Computed values

Within transition-state theory on RPBE with PBEsol's prefactor, a single Rh adatom at a B step (with a triangular microfacet), with Si in every second site of its edge, of Rh(111) (remark: the same calculation in r2SCAN+rVV10 missed its lab check on barriers; the added element's arrangement is assumed; only a scale, as the barrier is under 3 kT) is found to have a rate per path of hopping on the terrace (400 °C) of 1.4e+11 s⁻¹.
a single Ru adatom at an A step (with a square microfacet), with Bi in every third site of its edge, of Ru(0001) was studied in transition-state theory on RPBE with PBEsol's prefactor (remark: the same calculation in r2SCAN+rVV10 missed its lab check on barriers; the adatom is metastable, as it's lower once it enters or rearranges the surface; functionals disagree on its spin; the added element's arrangement is assumed), where its rate per path of hopping on the terrace (25 °C) equals 8.0 s⁻¹, its rate per path of hopping on the terrace (100 °C) equals 1700 s⁻¹, its rate per path of hopping on the terrace (250 °C) equals 770000 s⁻¹ and its rate per path of hopping on the terrace (400 °C) equals 2.3e+07 s⁻¹.
a single Au adatom at an A step (with a square microfacet) of Co(0001) was studied in transition-state theory on r²SCAN+rVV10 with RPBE's prefactor (remark: this method missed its lab check on barriers; only a scale, as the barrier is under 3 kT), where its rate per path of hopping on the terrace (250 °C) equals 8.7e+10 s⁻¹ and its rate per path of hopping on the terrace (400 °C) equals 1.5e+11 s⁻¹.
a single Au adatom at a B step (with a triangular microfacet) of Cu(111) was studied in transition-state theory on RPBE with r²SCAN+rVV10's prefactor (remark: the same calculation in r2SCAN+rVV10 missed its lab check on barriers; only a scale, as the barrier is under 3 kT), where its rate per path of hopping on the terrace (25 °C) equals 1.1e+11 s⁻¹, its rate per path of hopping on the terrace (100 °C) equals 1.8e+11 s⁻¹, its rate per path of hopping on the terrace (250 °C) equals 3e+11 s⁻¹ and its rate per path of hopping on the terrace (400 °C) equals 4.1e+11 s⁻¹.
W/Mo(110), single adatom at a close-packed step was studied in transition-state theory on r²SCAN+rVV10 (remark: this method missed its lab check on barriers; the slab's magnetism may be an artefact), where its rate per path of hopping on the terrace (25 °C) equals 0.48 s⁻¹, its rate per path of hopping on the terrace (100 °C) equals 160 s⁻¹, its rate per path of hopping on the terrace (250 °C) equals 110000 s⁻¹ and its rate per path of hopping on the terrace (400 °C) equals 4.4e+06 s⁻¹.
Within transition-state theory on PBEsol with r²SCAN+rVV10's prefactor, one adsorbed Al atom at a close-packed step edge of Al(100) (remark: the same calculation in r2SCAN+rVV10 missed its lab check on barriers) is found to have a rate per path of hopping on the terrace (25 °C) of 1700 s⁻¹, a rate per path of hopping on the terrace (100 °C) of 150000 s⁻¹, a rate per path of hopping on the terrace (250 °C) of 2.4e+07 s⁻¹ and a rate per path of hopping on the terrace (400 °C) of 4.2e+08 s⁻¹.
a single Ir adatom at a B step (with a triangular microfacet), with W in every second site of its edge, of Ir(111) was studied in transition-state theory on r²SCAN+rVV10 (remark: this method missed its lab check on barriers; the added element's arrangement is assumed), where its rate per path of hopping on the terrace (25 °C) equals 1600 s⁻¹, its rate per path of hopping on the terrace (100 °C) equals 110000 s⁻¹, its rate per path of hopping on the terrace (250 °C) equals 1.5e+07 s⁻¹ and its rate per path of hopping on the terrace (400 °C) equals 2.2e+08 s⁻¹.